DFT results

Ge3MoN4 (Pmc21) | DFT-r2SCAN | average volume per atom 13 Å³/atom
Fe3GaO4F4 (No. 1) | r2SCAN+U | ΔE_f -2.2 eV/atom
ferrous molybdate (No. 12) | r2SCAN+U | ΔE_f -1.8 eV/atom [measured: FeMoO4 (phase not stated): formation enthalpy = -257.1 kcal/mol]
Zr6FeAl2 (No. 189) | DFT-r2SCAN | highest magnetic moment on any atom 1.47 μB | J_s 0.00 T | abs(P(E_F)) 0.00 % | energy by which FM order is favored over the best competing order -17 meV per magnetic atom
YHfGe2N5 (P-6m2) | DFT-r2SCAN | average volume per atom 13 Å³/atom
potassium trichloridocuprate(II) (No. 62) | r2SCAN+U | maximum altermagnetic spin splitting 0.07 eV | avg. altermagnetic splitting ΔE_avg 0.011 eV | altermagnetic (AM) stabilisation energy ΔE = min(E_non-AM) − min(E_AM) 0.8 meV per magnetic atom
LaMg2MnP3 (No. 194) | r2SCAN+rVV10 | ΔE_f -1.0 eV/atom
FePdPt2 (No. 123) | DFT-r2SCAN | ΔE_f -0.3 eV/atom
LaCuRe2O6 (No. 155) | DFT-HSE06 | ΔE_f -1.7 eV/atom
HfZrSnO6 (No. 102) | r2SCAN+rVV10 | mass per unit volume 7.18 g/cc | E_hull (compound itself excluded from the hull) 66 meV per atom | E_coh 6.83 eV/atom
MgAl2Se4 (P-42m) | DFT-HSE06 | calculated VBM–CBM gap 1.6 eV
MgIn2GeO6 (R3) | r2SCAN+U | average volume per atom 11 Å³/atom
Cu5AlO4 (No. 5) | DFT-r2SCAN | average volume per atom 13 Å³/atom
MgCrSi (No. 129) | DFT-r2SCAN | highest magnetic moment on any atom 2.73 μB | J_s 0.00 T | abs(P(E_F)) 0.00 % | energy by which FM order is favored over the best competing order -136 meV per magnetic atom
SnGeO (No. 40) | r2SCAN+rVV10 | ΔE_f -0.9 eV/atom
Li2Ca2NdYF12 (No. 7) | r2SCAN0 (remark: 4f levels left out) | calculated VBM–CBM gap 11.7 eV